First-principles data

ωB97X-D3(BJ) run on gaseous PbO2⁺, doublet, rearranged, cation of: lead dioxide finished: zero-point energy = 0.128 eV
ωB97X-D3(BJ) run on gaseous GeMe3(dmae), name: (2-dimethylaminoethoxy)trimethylgermane finished: zero-point energy = 6.968 eV
ωB97X-D3(BJ) run on gaseous SnMe(CF3)⁻, doublet, anion of: methyl(trifluoromethyl)tin finished: zero-point energy = 1.289 eV
ωB97X-D3(BJ) run on gaseous OEt⁺, singlet, rearranged, cation of: ethoxyl radical finished: zero-point energy = 1.876 eV, lowest harmonic wavenumber = 148 cm-1, highest harmonic wavenumber = 3681 cm-1
ωB97X-D3(BJ) run on gaseous In(EtCp)Me, name: (ethylcyclopentadienyl)(methyl)indium finished: zero-point energy = 4.754 eV
ωB97X-D3(BJ) run on gaseous MoO2Cl(NEt2)⁺, doublet, cation of: chloro(diethylamido)dioxomolybdenum (remark: the ion is at best metastable) finished: zero-point energy = 4.002 eV
ωB97X-D3(BJ) run on gaseous ClF⁻, doublet, anion of: chlorine monofluoride finished: zero-point energy = 0.021 eV, harmonic wavenumber = 337 cm-1
ωB97X-D3(BJ) run on gaseous Co(OMe)2⁻, triplet, anion of: dimethoxocobalt finished: zero-point energy = 2.187 eV
ωB97X-D3(BJ) run on gaseous Mg(NHMe)2⁺, doublet, cation of: bis(methylamido)magnesium finished: zero-point energy = 2.879 eV
ωB97X-D3(BJ) run on gaseous Rh(CO)2(NO)⁻, doublet, anion of: dicarbonyl(nitrosyl)rhodium finished: zero-point energy = 0.598 eV, lowest harmonic wavenumber = 38 cm-1, highest harmonic wavenumber = 2044 cm-1
ωB97X-D3(BJ) run on gaseous FeCpH⁻, quartet, anion of: (cyclopentadienyl)hydridoiron finished: zero-point energy = 2.362 eV
ωB97X-D3(BJ) run on gaseous TiCl3(NC4H8)⁻, doublet, anion of: trichloro(pyrrolidino)titanium finished: zero-point energy = 3.339 eV
ωB97X-D3(BJ) run on gaseous [(TaF5)2]⁻, doublet, anion of: tantalum pentafluoride dimer finished: zero-point energy = 0.599 eV
ωB97X-D3(BJ) run on gaseous CF3C≡CH⁻, doublet, anion of: 3,3,3-trifluoropropyne (remark: the ion is at best metastable) finished: zero-point energy = 0.829 eV, lowest harmonic wavenumber = 71 cm-1, highest harmonic wavenumber = 3051 cm-1
ωB97X-D3(BJ) run on gaseous Ni(CO), name: carbonylnickel finished: zero-point energy = 0.212 eV
ωB97X-D3(BJ) run on gaseous GeH3(OSiMe3), name: (trimethylsiloxy)germane finished: zero-point energy = 3.809 eV